Calculated properties

| Crystal | Symmetry | Case | Functional | Remark | Result |
|---|---|---|---|---|---|
| SiMe3(NMe2) adsorbed on 4H-SiC(0001), with one OH on each top Si atom | - | not dissociated, surface concentration 1.02E14 cm-2 | rev-vdW-DF2//r²SCAN+rVV10 | not checked against measurements; an idealized termination | electronic adsorption energy ΔE<sub>ads</sub>, exothermic negative -0.55 eV |
| α-aluminium oxide | #167 | Fe in an interstitial position (Fe<sub>i</sub>), charge 0, spin 1, about S6 symmetry, nucleus: Al with 6 O at 1.84 to 1.98 Å, 3.68 Å from the atom with the most spin, mean of 6 alike | r²SCAN on HSE06 geometries | the isotropic part lacks core polarization | isotropic component of the aluminum-27 hyperfine interaction 2.33 MHz; ²⁷Al anisotropic hyperfine constant b (A∥ = a + 2b) 0.45 MHz |
| rutile TiO2 with 1 Zr for Ti in 8 formula units | - | (101) film clamped to the lattice of SnO2, space group P1, the ideal rutile cell's axes | PBEsol on r²SCAN+rVV10 geometries | not checked against measurements; for one orientation of the dopants | mean Z*<sub>aa</sub>(O) -2.74 e; avg. O Born effective charge (BEC, bb component) -2.73 e; site-averaged BEC of O along c -3.63 e |
| In-Ga-Zn oxide (amorphous, 2:1:1 metal atomic ratio) | - | Ga atom (bonded to 5 O; 3.69 Å from the defect) at an O vacancy (charge +2; the missing O was bonded to 1 In, 1 Ga and 2 Zn; nearest metals Zn at 1.9 Å, Ga at 2.0 Å, In at 2.0 Å, Zn at 2.7 Å and Zn at 3.7 Å) | r2SCAN | not checked against measurements; a learned potential made the glass; includes a lasting rearrangement of the glass; without the cell's charged background, about 0.2 eV higher per unit of positive charge; with the core hole its sign may differ | ΔE<sub>B</sub>(Ga 1s, initial state) with respect to the pristine-film Ga average -0.04 eV; Ga 1s binding energy shift in the initial-state approximation, relative to the same atom without the defect 0.35 eV |
| surface reaction CHC(ads) + O(ads) → C2(ads) + OH(ads) on Ni(111) | - | - | r²SCAN+rVV10//rev-vdW-DF2 | not checked against measurements | ΔE<sub>r</sub> (each adsorbed species calculated separately) 0.46 eV |
| aqueous conversion of [Ga(C2H5O7P2)(OH)(H2O)2]⁻ (trigonal bipyramidal, singlet, ligand bound by 2 phosphoryl O, protonated at alcohol O and phosphoryl O) to [Ga(C2H6O7P2)(OH)2]⁻ (tetrahedral, singlet, ligand bound by 2 phosphoryl O, protonated at alcohol O and phosphoryl O ×2) | - | balanced by liquid water; ligand, in any protonation state: 1-hydroxyethane-1,1-diphosphonate | r²SCAN-D4/SMD//B3LYP-D4 with no outer waters | not checked against measurements | standard Gibbs free energy change at 25 °C 2.0 kJ mol⁻¹ |
| one adsorbed Cu atom on an Ta(100) substrate | - | - | r²SCAN+rVV10 | - | shortest distance to an Ta atom at the most stable adsorption site 2.69 Å; elevation above the unadsorbed surface's outermost atom at the energetically lowest site 1.38 Å; QTAIM (Bader) charge at the minimum-energy site -0.70 e; adatom local spin magnetic moment, magnitude, by Hirshfeld analysis at the energetically most favorable site 0.00 μ_B |
| tetragonal BaNi<sub>2</sub>P<sub>2</sub> | #139 | r2SCAN-relaxed structure | PBEsol | - | average carrier speed at the Fermi level 5.16 ×10⁵ m/s |
| gas-phase reaction C6H5NH2 + SiF(OSiH3)3 → HF + Si(OSiH3)3(NHC6H5) | - | second reactant: a molecular model of a fluoride; surface modeled: silica | PBE0-D3(BJ)//ωB97X-D3(BJ) | not checked against measurements | activation enthalpy at 298 K relative to the separated reactants on the singlet surface 89.3 kJ mol⁻¹ |
| thermal ALD of Rh on Rh(211) using Rh(CH<sub>2</sub>CHCH<sub>2</sub>)(CO)<sub>2</sub> and H<sub>2</sub>O | - | doses: 10 Pa for 2 s then 100 Pa for 10 s, with 5 s purges | a mean-field microkinetic model on r²SCAN+rVV10//rev-vdW-DF2 (worse than guessing on published processes) | this model missed its lab check; every site acts as a step edge in the model; the precursor already loosens a ligand as it lands; the model has no sink for the precursor's carbon, so any that stays limits growth; the slab's lower magnetic state isn't used | lower bound of the atomic layer deposition temperature window, scanned over 50–400 °C 225 °C |
| the gas-phase dissociation AsH(NH2)⁻ → As(NH2)⁻ + H | - | - | ωB97M-V//ωB97X-D3(BJ) | not checked against measurements | dissociation energy at 0 K 2.96 eV |
| amorphous SiO<sub>2</sub> surface model (OH coverage = 4.1 nm⁻²) | - | band of the O-H stretch of hydrogen-bonded OH bonded to Si (the higher in wavenumber of 2 such; 2 modes per cell) at the reacting site after the step O-SiHCl2* + H2O → O-SiHCl(OH)* + HCl (earlier: SiHCl3 binds at O-H and loses Cl as HCl), simulation cell of 1.5 nm² | PBEsol | such values missed their lab check in r2SCAN+rVV10; one small patch, and a learned potential made the glass; the product may have lower forms | intensity-weighted band center in the harmonic approximation 3170 1/cm |
| gas-phase dissociative ionization e⁻ + IrMeCl2 → IrCl2⁺ + CH3 + 2 e⁻ | - | - | r²SCAN-D4//ωB97X-D3(BJ) | not checked against measurements | 0 K thermochemical threshold energy 12.08 eV |
| gaseous MoCp(OH)2⁻ | - | triplet, anion of: (cyclopentadienyl)dihydroxomolybdenum | ωB97X-D3(BJ) | - | center-to-ligand d<sub>min</sub>(Mo–C) 2.225 Å; longest center-to-ligand Mo–C distance 2.334 Å; center-to-ligand d<sub>min</sub>(Mo–O) 1.991 Å; longest center-to-ligand Mo–O distance 2.053 Å; Cp(centroid)–Mo–O angle 138 degrees; θ(O–Mo–O) 84 degrees |
| orthorhombic TiSi (titanium monosilicide) | #62 | substitutional Ti on the Si sublattice paired with a single Si vacancy | PBEsol + transition-state theory with r²SCAN vibrations | the same calculation in r2SCAN missed its lab check on diffusion in compounds; a lower path may exist | log10 D<sub>d</sub> ∥ c (defect diffusivity in cm²/s, T = 300 °C) -27.2 |
| an interstitial O2 molecule in amorphous In-Zn oxide (In:Zn = 1:5) | - | at a site beside a void where it rests at charge 0 as a triplet O2 molecule, with O bonded to no metal, and O bonded to Zn at 2.27 Å | HSE06 | a learned potential made the glass; not checked against measurements, and a related check on crystals missed; one site in one model | effective correlation energy U_eff -0.05 eV |
| bixbyite indium sesquioxide | #206 | substitutional Cr impurity at the In site (CrIn), most stable geometry for each charge state | DD-r²SCAN | not checked against measurements | relaxation volume of the defect with charge +2, electron chemical potential at the VBM -6.9 Å3; relaxation volume (charge state +2, electron reservoir at the CBM) 4.5 Å3 |
| InGaZnO<sub>4</sub> (amorphous) | - | In atom (bonded to 6 O; 3.55 Å from the defect) at interstitial H (charge -1; as H on metal; nearest metals Zn at 1.6 Å, Ga at 1.7 Å, Zn at 3.0 Å, Zn at 3.2 Å and Ga at 3.3 Å) | r2SCAN | such values missed their lab check, which had only other elements; a learned potential made the glass; usually not the lowest form at this charge | QCC C_Q for In-115 235 MHz; electric-field-gradient (EFG) asymmetry η 0.77 |
| the gas-phase reaction [Rh(CO)4]2 → 2 Rh(CO)4 | - | - | a collision-limit estimate on ωB97M(2)//PBE0-D3(BJ) | not checked against measurements; far from the other functionals; the dimer is a loose pair | log10 of an upper bound on the high-pressure rate constant in s⁻¹ at 200 °C -1.9; log10 of an upper bound on the high-pressure rate constant in s⁻¹ at 300 °C 2.0; log10 of an upper bound on the high-pressure rate constant in s⁻¹ at 400 °C 4.7 |
| coherent epitaxial Cu film on Pd(110) | - | 1 ML | r²SCAN+rVV10 | the program warned about an electronic state; the slab's magnetism may be an artefact | electron work function 4.75 eV; closest film–substrate contact to Pd, first film layer 2.51 Å; mean Bader charge per first-layer atom 0.20 e; abs(m<sub>s</sub>) per atom in the topmost layer, Hirshfeld partitioning 0.05 μ_B; top-layer d-band centroid relative to the Fermi energy -1.73 eV |
| Si substituting for Sc at the Al<sub>3</sub>Sc(111)/N-terminated TiN(111) coincidence interface | - | one solute per 0.87 nm² of interface, lattice-matched at 1:4 surface cells with a 0° twist, mismatch strain of -3.4% and -3.4% taken up by TiN | r2SCAN | not checked against measurements; an idealized interface, with no sites tried inside the TiN; the conductor would break within itself first | free-surface segregation energy (substitutional, bulk Al<sub>3</sub>Sc reference, solute on the Al<sub>3</sub>Sc fracture face, negative = binding) -0.98 eV |
| La,Gd-codoped polar orthorhombic (Pca2_1) HfO<sub>2</sub> with La on 6.25% and Gd on 6.25% of the cation sites and compensating vacancies on 3.12% of the O sites | - | zero external stress, one Hf<sub>28</sub>La<sub>2</sub>Gd<sub>2</sub>O<sub>62</sub> SQS supercell, one domain, index 1 for the long axis and 3 for the polar axis, pointing along P relative to fluorite | r2SCAN | not checked against measurements | elastic tensor component C<sub>44</sub> 68 GPa; elastic tensor component C<sub>55</sub> 65 GPa; elastic tensor component C<sub>66</sub> 88 GPa |
| rutile stannic oxide | #136 | substitutional Ag impurity at the Sn site (AgSn), charge +1, atom: Sn with 6 O at 2.05 to 2.08 Å, 3.2 Å from the defect | r2SCAN | - | ground-state q<sub>Bader</sub>(Sn) 2.58 e; shift in the QTAIM atomic charge of Sn from its value in the defect-free crystal 0.00 e |
| gas-phase activation of NH<sub>3</sub> by Ir(acac) to give the oxidative addition product IrH(acac)(NH<sub>2</sub>) | - | acac: acetylacetonate | PBE0-D3(BJ)//ωB97X-D3(BJ) | the same calculation in ωB97M-V missed its lab check on activation energies | activation enthalpy at 298 K relative to the separated reactants on the singlet surface -75.6 kJ mol⁻¹ |